Calculated properties

| Crystal | Symmetry | System | Functional | Formation energy [eV] |
|---|---|---|---|---|
| MgHf(BO3)2 | No. 148 | neutral oxygen-site vacancy (V_{O}), oxygen-rich environment | DFT-r2SCAN | 6.9 |
| KB4CN3 | No. 187 | neutral nitrogen-site vacancy (V_{N}), nitrogen-rich environment | DFT-r2SCAN | 7.3 |
| MnTa3O6 | No. 182 | neutral oxygen-site vacancy (V_{O}), oxygen-rich environment | DFT-r2SCAN | 5.5 |
| Ni5Ta3O12 | No. 161 | neutral oxygen-site vacancy (V_{O}), oxygen-rich environment | DFT-r2SCAN | 3.8 |
| Ni2AlTaO6 | No. 146 | neutral oxygen-site vacancy (V_{O}), oxygen-rich environment | r²SCAN+U | 6.2 |
| NaCd3O4 | No. 221 | neutral oxygen-site vacancy (V_{O}), oxygen-rich environment | DFT-r2SCAN | 0.2 |
| Sr6MgFe2WO14 | No. 75 | neutral oxygen-site vacancy (V_{O}), oxygen-rich environment | r²SCAN+U | 1.0 |
| CaLuHfN3 | P3112 | neutral N vacancy, N-rich | DFT-r2SCAN | 3.4 |
| Nb4N5 | No. 87 | neutral nitrogen-site vacancy (V_{N}), nitrogen-rich environment | DFT-r2SCAN | 2.4 |
| FePt8 | No. 139 | neutral iron-site vacancy (V_{Fe}), iron-rich environment | DFT-r2SCAN | 2.1 |
| TaW2Ga2B4 | No. 71 | neutral gallium-site vacancy (V_{Ga}), gallium-rich environment | DFT-r2SCAN | -0.3 |
| Cu2WTe4 | No. 112 | neutral copper-site vacancy (V_{Cu}), copper-rich environment | r²SCAN+rVV10 | 1.0 |
| YCd2AsSe2 | No. 164 | neutral selenium-site vacancy (V_{Se}), selenium-rich environment | r²SCANh | 3.9 |
| CaZr20Nb6N27 | Fm-3m | neutral N vacancy, N-rich | DFT-PBEsol | 1.1 |
| AgGe3Te4 | Pm | neutral Te vacancy, Te-rich | r²SCAN+rVV10 | 1.4 |
| CaSn2Te3 | No. 65 | neutral calcium-site vacancy (V_{Ca}), calcium-rich environment | DFT-r2SCAN | 4.0 |
| LaAgSe | No. 62 | neutral silver-site vacancy (V_{Ag}), silver-rich environment | DFT-r2SCAN | 0.8 |
| monoclinic indium orthotantalate | - | neutral oxygen-site vacancy (V_{O}), oxygen-rich environment | r²SCANh | 5.2 |
| TlInS2 | R-3m | neutral In vacancy, In-rich | DFT-r2SCAN | 4.2 |
| SrLaGaTiO6 | R3 | neutral O vacancy, O-rich | DFT-r2SCAN | 5.7 |
| Ag3PSe4 | Pmn21 | neutral Ag vacancy, Ag-rich | DFT-r2SCAN | 0.5 |
| Sr5Bi2Te2 | No. 64 | neutral tellurium-site vacancy (V_{Te}), tellurium-rich environment | r²SCAN+rVV10 | 4.5 |
| Ca2Ge7O16 | No. 117 | neutral germanium-site vacancy (V_{Ge}), germanium-rich environment | DFT-r2SCAN | 7.8 |
| clinopyroxene NaTiSi2O6 | - | neutral oxygen-site vacancy (V_{O}), oxygen-rich environment | DFT-r2SCAN | 5.9 |